Calculated properties

## NaGeSbO5 (C2/c, monoclinic)
r2SCAN results
elastic constant (C44): 35.9 GPa
elastic constant (C55): 92.4 GPa
elastic constant (C66): 49.6 GPa
elastic constant (C15): 32.2 GPa
elastic constant (C25): 16.3 GPa
elastic constant (C35): -19.8 GPa

## Sr2WMoO6 (P21/c)
r2SCAN+U results
elastic constant (C44): 61.1 GPa
elastic constant (C55): 61.0 GPa
elastic constant (C66): 88.0 GPa
elastic constant (C15): -12.5 GPa
elastic constant (C25): -0.1 GPa
elastic constant (C35): 9.3 GPa

## NiRuAs4 (P2/m, monoclinic)
r2SCAN results
elastic constant (C46): -5.2 GPa

## Y6GaSe3S2 (C2/m, monoclinic)
r2SCAN results
elastic constant (C44): 66.7 GPa
elastic constant (C55): 66.7 GPa
elastic constant (C66): 50.8 GPa
elastic constant (C15): -23.1 GPa
elastic constant (C25): 22.7 GPa
elastic constant (C35): 0.1 GPa

## Co6Ni5Rh (Cmmm, orthorhombic)
r2SCAN results
elastic constant (C44): 151 GPa
elastic constant (C55): 126 GPa
elastic constant (C66): 186 GPa

## Fe3PdSb8 (P2/m, monoclinic)
r2SCAN results
elastic constant (C11): 179 GPa
elastic constant (C12): 78.1 GPa
elastic constant (C13): 51.6 GPa
elastic constant (C22): 93.0 GPa
elastic constant (C23): 34.7 GPa
elastic constant (C33): 209 GPa

## Ni5Rh2Pt5 (C2/m)
r2SCAN results
elastic constant (C44): 133 GPa
elastic constant (C55): 113 GPa
elastic constant (C66): 131 GPa
elastic constant (C15): 0.2 GPa
elastic constant (C25): 6.8 GPa
elastic constant (C35): -0.6 GPa

## NbVW2S8 (Pmm2, orthorhombic)
r2SCAN+rVV10 results
elastic constant (C44): 11.2 GPa
elastic constant (C55): 79.6 GPa
elastic constant (C66): 11.3 GPa

## GdIrSi (Pnma)
r2SCAN results
elastic constant (C44): 98.7 GPa
elastic constant (C55): 80.3 GPa
elastic constant (C66): 87.9 GPa

## Mn2Al3Si2 (Cm, monoclinic)
r2SCAN results
elastic constant (C11): 277 GPa
elastic constant (C12): 66.4 GPa
elastic constant (C13): 60.2 GPa
elastic constant (C22): 208 GPa
elastic constant (C23): 59.2 GPa
elastic constant (C33): 272 GPa

## LaFe2In (Pmma, orthorhombic)
r2SCAN results
elastic constant (C44): 36.2 GPa
elastic constant (C55): 3.3 GPa
elastic constant (C66): 67.2 GPa

## Hf3Zr2Bi2 (C2/m, monoclinic)
r2SCAN results
elastic constant (C46): 6.0 GPa

## CuAuF6 (P21/c, monoclinic)
r2SCAN results
elastic constant (C44): 11.7 GPa
elastic constant (C55): 13.5 GPa
elastic constant (C66): 57.8 GPa
elastic constant (C15): -3.5 GPa
elastic constant (C25): -3.7 GPa
elastic constant (C35): 9.3 GPa

## BaSbBr (P21/m)
r2SCAN+rVV10 results
elastic constant (C44): 17.8 GPa
elastic constant (C55): 18.6 GPa
elastic constant (C66): 35.0 GPa
elastic constant (C15): 2.1 GPa
elastic constant (C25): -0.1 GPa
elastic constant (C35): -0.7 GPa

## Ti8C2N3 (C2/m)
r2SCAN results
elastic constant (C11): 386 GPa
elastic constant (C12): 99.9 GPa
elastic constant (C13): 107 GPa
elastic constant (C22): 384 GPa
elastic constant (C23): 102 GPa
elastic constant (C33): 341 GPa

## HfZrGa2 (Amm2, orthorhombic)
r2SCAN results
elastic constant (C44): 73.2 GPa
elastic constant (C55): 63.2 GPa
elastic constant (C66): 141 GPa

## C11H19NO4 (P1, triclinic)
r2SCAN+rVV10 results
elastic constant (C45): 2.7 GPa
elastic constant (C46): 0.0 GPa
elastic constant (C56): -1.8 GPa

## CH3KO4S (P21/c)
r2SCAN+rVV10 results
elastic constant (C11): 30.3 GPa
elastic constant (C12): 12.5 GPa
elastic constant (C13): 15.8 GPa
elastic constant (C22): 44.6 GPa
elastic constant (C23): 11.6 GPa
elastic constant (C33): 46.9 GPa

## Sr2Co(SeO3)3 (P-1, triclinic)
r2SCAN+U results
elastic constant (C11): 71.1 GPa
elastic constant (C12): 29.1 GPa
elastic constant (C13): 41.9 GPa
elastic constant (C22): 71.7 GPa
elastic constant (C23): 32.8 GPa
elastic constant (C33): 79.4 GPa

## KSr4(BO3)3 (Ama2, orthorhombic)
r2SCAN results
elastic constant (C11): 166 GPa
elastic constant (C12): 51.1 GPa
elastic constant (C13): 51.4 GPa
elastic constant (C22): 124 GPa
elastic constant (C23): 54.4 GPa
elastic constant (C33): 162 GPa

## EuZrS3 (Pnma)
r2SCAN results
elastic constant (C11): 73.8 GPa
elastic constant (C12): 39.1 GPa
elastic constant (C13): 44.7 GPa
elastic constant (C22): 138 GPa
elastic constant (C23): 39.2 GPa
elastic constant (C33): 89.5 GPa

## YbCu2 (Imma, orthorhombic)
r2SCAN results
elastic constant (C44): 32.1 GPa
elastic constant (C55): 44.6 GPa
elastic constant (C66): 27.9 GPa

## V3MnRu4 (Pmmm)
r2SCAN results
elastic constant (C44): 73.2 GPa
elastic constant (C55): 122 GPa
elastic constant (C66): 117 GPa

## Tb(OH)2Cl (P21/m, monoclinic)
r2SCAN results
elastic constant (C44): 34.8 GPa
elastic constant (C55): 11.8 GPa
elastic constant (C66): 54.5 GPa
elastic constant (C15): -15.4 GPa
elastic constant (C25): 8.6 GPa
elastic constant (C35): -9.2 GPa